Calculated properties

[DFT (r2SCAN)] Cu4SnSiS6 (Cm): average bond length from Si to its 4 closest atoms = 2.176 Å, average bond length from Sn to its 4 closest atoms = 2.457 Å